atomic N adsorbed on Ir(111), with a quarter layer of O in fcc hollows (2×2), θ = 0.98 nm⁻² / RPBE / shortest bond from adsorbate N to surface Ir 1.93 angstrom